First-principles data

α-cristobalite SiO2(101) slab with single (Q3) silanols at a coverage of 4.9 nm⁻², O atom (in a molecule with no bond to the surface; bonded to H and C; accepting 2 H bonds from O, donating an H bond to O) of intact adsorbed iPrOH, adsorbate coverage of 0.61 per nm² / r²SCAN ΔSCF on r²SCAN+rVV10 geometries (remark: its lab check passed, but had no case like this) / O 1s XPS binding energy referred to the vacuum level of the surface before adsorption and calibrated to a single measured peak 538.63 eV / ΔEB(O 1s) relative to the substrate line 0.65 eV / initial-state component of the O 1s binding energy shift with respect to the substrate line 0.52 eV / O 1s XPS shift due to final-state effects, measured from the substrate's own peak 0.13 eV